DFT results

According to DFT (r2SCAN), InGaP2 in P3m1 (-1.5% biaxial strain in the (0001) plane) has a hole mass (harmonic mean over directions) of 0.292 m_e, an energy relative to the unstrained cell of 5.788 meV/atom and a mean in-plane stress, positive in tension of -2.663 GPa.